Simulation summary

CoAl3 (P63/mmc), (11-26) surface, no spin | r2SCAN | electron work function: 4.51 eV
TlBi(CO3)2 (P21) | rev-vdW-DF2 | magnetic moment per atom: 0.00 Bohr magnetons per atom
monoclinic Li2Ca(O2)2 (C2/m) | r²SCAN+rVV10 | bulk modulus: 90 GPa
Fe2VAl (Fm-3m), temperature: 300, mass of: Al, mass: 69.7 | Boltzmann equation in PET-MAD, on a structure that the potential relaxed and DFT didn't, with Al's mass set to 69.7 | average κL at 300 K (MLIP, BTE, one element's mass modified): 58.96 W m-1 K-1 | largest eigenvalue of the κl tensor at 300 K (Peierls–Boltzmann equation, machine-learned force field, mass of one species rescaled): 58.96 W m-1 K-1 | lowest directional κL at 300 K from the phonon Boltzmann transport equation using a machine-learning interatomic potential, with one element's mass modified: 58.96 W m-1 K-1 | κL,max/κL,min at 300 K with the mass of one element altered (MLIP, BTE): 1.00 | directionally averaged lattice thermal conductivity of the isotopically pure crystal at 300 K from the Boltzmann transport equation using a machine-learned interatomic potential, with a modified mass for one element: 63.09 W m-1 K-1 | average phonon linewidth-to-frequency ratio at 300 K from the Boltzmann transport equation using a machine-learned potential with the mass of one element altered: 0.20 %
AgBiTi2O6 (R3) | r2SCAN | ρ: 7.07 g cm⁻³ | energy above the convex hull of competing phases: 52 meV/atom | E_coh: 5.47 eV per atom
monoclinic Ge4SiO4TeSe5 (C2) | r²SCAN with the gap of HSE06, with independent particles | film k at 193 nm: 1.19 | thin-film refractive index (n) at λ = 193 nm: 2.33
Mg2HfRh2Ag (P4/mmm) | phonons alone in r²SCAN, at 300 K | electron MFP at 300 K from r²SCAN: 15.5 nm
rhombohedral RbTlNb2Mo2O12 (R3m) | G0W0 with spin-orbit coupling | theoretical band-gap energy: 2.75 eV
triclinic SmAc3Be4O10 (P1), (1 1 0) slab | r2SCAN | surface energy: 1.15 J/m²
monoclinic Pt8Ir2Te3Se17 (Pm) | r2SCAN | shear modulus: 24 GPa | Young's modulus E: 62 GPa
monoclinic Cs2Rb2Ag2In5GaTe12 (C2/c) | HSE06 | theoretical Eg (direct): 1.91 eV
trigonal Sc2Cd2O (P-3m1), (01-12) slab | r²SCAN+rVV10 | surface energy: 1.17 J/m²